PBEsol on HSE06 geometries run on monoclinic HfO2 (space group P21/c), Sc on Hf's site next to Zr on Hf's site, charge 0, spin 1/2, about C1 symmetry, nucleus: Sc with 7 O at 2.06 to 2.33 Å, part of the defect, 2.19 Å from the atom with the most spin finished: spin-up minus spin-down electron count in the atom's Voronoi cell = -0.009 electrons
r2SCAN on HSE06 geometries run on wurtzite GaN, Fe-As pair (FeGa–AsN), charge -1, spin 2, about C1 symmetry, nucleus: Fe with 3 N at 1.98 to 2.08 Å and 1 As at 2.31 Å, part of the defect and with the most spin finished: spin-up minus spin-down electron count in the atom's Voronoi cell = 3.414 electrons
DD-PBE0 on HSE06 geometries run on zinc-blende Si0.5Ge0.5, Ga-Ga pair (GaSi–GaSi), an ordered alloy, charge -1, spin 1/2, about C2v symmetry, nucleus: Si with 4 Ge at 2.40 Å, 6.05 Å from the atom with the most spin, mean of 2 alike (remark: the cell is far too small for this state) finished: spin-up minus spin-down electron count in the atom's Voronoi cell = 0.022 electrons
HSE run on bixbyite Y2O3, Si-Ca pair (SiY–CaY), charge -1, spin 1/2, on the Y site with 6 O at a mean 2.28 Å and the Y site with 6 O at a mean 2.28 Å, about C1 symmetry, nucleus: Y with 6 O at 2.22 to 2.68 Å, 3.89 Å from the atom with the most spin (remark: this charge is never the stable one) finished: spin-up minus spin-down electron count in the atom's Voronoi cell = 0.208 electrons, PAW-sphere s spin population of the atom = 0.014 electrons, local p-channel spin population (PAW-sphere projection) = 0.039 electrons, atomic d spin population ρd (PAW sphere) = 0.085 electrons, f-orbital spin population in the atom's PAW sphere = 0.003 electrons
r2SCAN on HSE06 geometries run on 4H-SiC, Be substituting for Si (BeSi), 4H polytype, charge -1, spin 1/2, on the hexagonal site of Si, about Cs symmetry, nucleus: C with 4 Si at 1.89 to 1.90 Å, 2.95 Å from the atom with the most spin, mean of 2 alike finished: spin-up minus spin-down electron count in the atom's Voronoi cell = 0.051 electrons
PBEsol on HSE06 geometries run on ordered Hf0.5Zr0.5O2 (space group #7), Ta substituting for Hf (TaHf), polar orthorhombic phase, Hf and Zr in alternate (001) planes, charge -2, spin 1/2, about C1 symmetry, nucleus: Ta with 6 O at 2.06 to 2.36 Å, part of the defect and with the most spin (remark: this charge is never the stable one) finished: spin-up minus spin-down electron count in the atom's Voronoi cell = 0.495 electrons
r2SCAN on HSE06 geometries run on α-quartz SiO2 (space group P3221), Ir on Si's site, charge -2, spin 1/2, about C1 symmetry, nucleus: O with 1 Si at 1.58 Å and 1 Ir at 2.03 Å, 2.03 Å from the atom with the most spin finished: spin-up minus spin-down electron count in the atom's Voronoi cell = 0.029 electrons
HSE run on diamond cubic Si (space group Fd-3m), In on Si's site next to interstitial Cr, charge 0, spin 5/2, about C3v symmetry, nucleus: Si with 4 Si at 2.35 to 2.36 Å, 4.52 Å from the atom with the most spin, mean of 3 alike finished: spin-up minus spin-down electron count in the atom's Voronoi cell = 0.009 electrons, PAW-sphere s spin population of the atom = 0.002 electrons, local p-channel spin population (PAW-sphere projection) = 0.001 electrons, atomic d spin population ρd (PAW sphere) = 0.001 electrons
HSE run on monoclinic ZrO2 (space group #14), Nb-F pair (NbZr–FO), charge 0, spin 1, on the O site with 3 Zr at a mean 2.09 Å, about C1 symmetry, nucleus: F with 2 Zr at 2.15 to 2.26 Å and 1 Nb at 2.22 Å, part of the defect, 2.22 Å from the atom with the most spin finished: spin-up minus spin-down electron count in the atom's Voronoi cell = 0.057 electrons, local p-channel spin population (PAW-sphere projection) = 0.007 electrons
HSE run on zinc-blende GaP (space group F-43m), Mg on Ga's site next to Mg on Ga's site, charge -1, spin 1/2, about C2v symmetry, nucleus: Ga with 4 P at 2.31 to 2.37 Å, 2.31 Å from the atom with the most spin, mean of 2 alike (remark: probably depends on the cell's size) finished: spin-up minus spin-down electron count in the atom's Voronoi cell = -0.002 electrons, PAW-sphere s spin population of the atom = -0.003 electrons, local p-channel spin population (PAW-sphere projection) = -0.007 electrons, atomic d spin population ρd (PAW sphere) = 0.009 electrons
DD-PBE0 on HSE06 geometries run on hafnon (HfSiO4), vacancy-F pair (VO–FO), charge -2, spin 1/2, about Cs symmetry, nucleus: Si with 4 O at 1.64 to 1.70 Å, 2.74 Å from the atom with the most spin finished: spin-up minus spin-down electron count in the atom's Voronoi cell = -0.010 electrons
r2SCAN on HSE06 geometries run on tetragonal SrTiO3, Mn substituting for Ti (MnTi), charge -2, spin 5/2, about Ci symmetry, nucleus: Mn with 6 O at 2.08 to 2.09 Å, part of the defect and with the most spin (remark: some of the distortion may be the host's own) finished: spin-up minus spin-down electron count in the atom's Voronoi cell = 4.375 electrons